RPBE predicts that diffusion of the pair of substitutional Si and a vacancy on Al sites along the Σ5 (310)[001] symmetric tilt grain boundary in CsCl-type RhAl (remark: not checked against measurements) has an E<sub>seg</sub> relative to the same defect in bulk RhAl (negative = bound) of -0.61 eV. optB88-vdW//rev-vdW-DF2 gives the reaction Ru(C6H6)* → Ru(cyclo[CCHCHCHCHCH])* + H* on Al/Ru-terminated RuAl(110) (remark: this method puts whole depositions too far uphill; an adsorbate's ring lies on the surface, and has nearly left its metal) an energy change of the surface reaction, each species adsorbed on its own of -0.17 eV. r2SCAN+rVV10 predicts that the band of the symmetric Ge-B stretch of BH2 bonded to two Ge (one mode per cell) at the reacting site after the step B2H6(g) → BH3* + BH3(g) (at two bonded surface atoms (bare Ge and bare Ge)) on Ge(110) surface with all other sites capped by H (in-plane cell area of 1.4 nm²) (remark: the product may have lower forms) has a mean bond distance of the stretching bonds of 2.196 Å and a longitudinal Cartesian force constant between the bonded atoms of 4.6 eV/Å². rev-vdW-DF2//r2SCAN+rVV10 predicts that the reaction HCl(g) → HCl(surface, split or whole) on initially bare GaAs(110), after adsorbing 8.9 HCl per nm² (1.35 nm² cell) (remark: r2SCAN+rVV10 missed its lab check on metals; a rebuilt layer, which a real surface needn't reach) has a ΔE<sub>r</sub> averaged over coverage from 0 to this value of -0.80 eV and an interval-averaged reaction energy (coverage from 6.7/nm² to the current coverage) of -0.53 eV. RPBE//rev-vdW-DF2 predicts that the dissociation of adsorbed CH<sub>3</sub>OH into adsorbed CH<sub>3</sub>O and H on N(CH<sub>3</sub>)<sub>2</sub>-precovered Mo(110) (4.5 N(CH<sub>3</sub>)<sub>2</sub> per nm²) (in-plane cell area 1.12 nm²) (remark: the layer rearranges into a higher form than its reference, and a lower one may exist; it binds differently on the clean surface) has a transition-state energy relative to that on the clean surface, both referenced to the gas phase of 0.92 eV. r2SCAN on HSE06 geometries gives the Sn–H complex (Sn<sub>Ge</sub>–H<sub>i</sub>) in zinc-blende SiGe (F-43m) (an ordered alloy, charge 0, spin 1/2, about C3v symmetry, nucleus: H with 1 Si at 1.56 Å, part of the defect, 4.41 Å from the atom with the most spin) (remark: this charge is never the stable one; sensitive to the k-mesh) a Voronoi spin population of the atom of 0.047 electrons. PBE0-D3(BJ)/SMD//B3LYP-D4 gives HF-mediated V–O bond scission in the V<sub>2</sub>O<sub>5</sub> model cluster VO(OH)<sub>2</sub>-OVO(OH)<sub>2</sub> in water (3 additional explicit waters, etchant concentration 1 mol/L, via initial coordination of the entering group to the metal) (remark: this method missed its lab check; the change with temperature is unreliable; the metal has fewer neighbors than in many solids, so may react far more easily than its film; the metal may hold too few waters; ωB97M-V's barriers on metals are below measured ones; forms with a further bridge, which can be much lower, were left out) a log10 of the pseudo-first-order Eyring rate constant per bond in s⁻¹ at 80 °C and 1 mol/L etchant of 4.0. DD-r2SCAN predicts that the Te–H complex (Te<sub>P</sub>–H<sub>i</sub>) in zinc-blende gallium monophosphide (most stable configuration of each charge state) (remark: not checked against measurements) has a relaxation volume in charge state 0 of 18.0 Å3, a rate of change of formation energy with (001) in-plane biaxial tensile strain at charge 0 of -117 meV/% and a dE_f/dε (uniaxial stress ∥ [110], tensile ε > 0, q = 0) of -57 meV/%. r2SCAN with HSE06 band edges + a polaron self-interaction correction predicts that a substitutional Be impurity at the Zr site (BeZr) in zircon-type ZrSiO<sub>4</sub> (dopant-favourable growth limit, (Δμ_Be, Δμ_Zr) = (-4.91, -9.29) eV with respect to the elements) (remark: not checked against measurements) has a defect formation energy of the -1 charge state for E<sub>F</sub> at the valence band edge of 7.37 eV. LAK on r2SCAN geometries gives an In atom (bonded to 6 O at 2.13 to 2.24 Å) in amorphous In-Ga-Zn oxide (In:Ga:Zn = 5:1:6) (defect-free, quenched sample 6) (remark: such values missed their lab check, which had only other elements; a learned potential made the glass) a ¹¹⁵In nuclear quadrupole coupling constant (C_Q) of 136 MHz. RPBE//rev-vdW-DF2 gives the reaction Ru(EtCp)(dmpd)* → Ru(EtCp)* + dmpd* on Ru(10-15) (dmpd: 2,4-dimethylpentadienyl) an E<sub>a</sub> from the adsorbed reactant of 0.14 eV and an apparent activation barrier, referenced to the gas-phase reactant of -1.40 eV. binary-encounter-Bethe (BEB) theory on Hartree-Fock orbitals with an ωB97M-V threshold gives gaseous SiPhCl2 (name: dichloro(phenyl)silicon) (remark: this method missed its lab check) a σ<sub>max</sub> (total electron-impact ionization) of 20.8 Å². DD-r2SCAN predicts that a substitutional Ru impurity at the Ti site (RuTi) in rutile titanium(IV) oxide (total spin moment of 2 μB in the +2 charge state and 3 μB in the +1 charge state) (remark: depends on the cell's size; such values missed their lab check) has a vertical transition energy for radiative electron capture, initial charge state +2 of 2.10 eV. r2SCAN-D4//ωB97X-D3(BJ) predicts that the gas-phase protolysis Rh(CH2CHCH2)3 + CH3CH2OH → Rh(CH2CHCH2)2(CH3CH2O) + CH3CHCH2 (remark: the same calculation in ωB97M-V missed its lab check on transition metals' reaction enthalpies) has a ΔH<sub>rxn</sub> at 298 K of 51.8 kJ/mol. RPBE//rev-vdW-DF2 predicts that the reaction Ti(CH3)2Cp2* → Ti(CH2)(CH3)Cp2* + H* on Si-terminated C54-TiSi2(111) precovered with 17.6 Ti per nm² (1.82 nm² cell) (remark: the program warned about an electronic state) has an apparent activation barrier, referenced to the gas-phase reactant of -0.41 eV. transition-state theory on PBEsol with r2SCAN+rVV10's prefactor predicts that an isolated Ir adatom at the B-type step (triangular microfacet) on Au(111) (remark: the same calculation in r2SCAN+rVV10 missed its lab check on barriers; the adatom is metastable, as it's lower once it enters or rearranges the surface; functionals disagree on its spin) has a terrace hopping rate per path at 25 °C of 2e+09 s⁻¹, a terrace hopping rate per path at 100 °C of 8e+09 s⁻¹, a terrace hopping rate per path at 250 °C of 3.9e+10 s⁻¹ and a terrace hopping rate per path at 400 °C of 9.5e+10 s⁻¹.